At the HSE06 level, Al1 Ca2 Ga1 H2 Sn2 in P3m1 shows a theoretical minimum direct band gap of 1.501 eV.
At the M05-2X level, Se3 Sn1 Zn1 in R$\bar{3}$ shows a theoretical minimum direct band gap of 3.706 eV.
At the evGW0@r²SCAN level, F3 H3 Mo1 in R3m (under an applied pressure of 4 GPa) shows a theoretical minimum direct band gap of 5.838 eV.
At the HSE06 level, Be2 P3 Sb1 Sn2 in C2 shows a theoretical minimum direct band gap of 1.137 eV and a reciprocal of the direction-averaged inverse hole effective mass of 0.191 m_0.